Simulation summary

crystal & space group & functional & shortest distance from Ge to its first shell of neighbours [Å] & longest distance from Ge to its first shell of neighbours [Å] \\
\hline
Ge$_2$BiSb$_3$Te$_8$ & Cm, monoclinic & DFT-PBEsol & 2.725 & 3.361 \\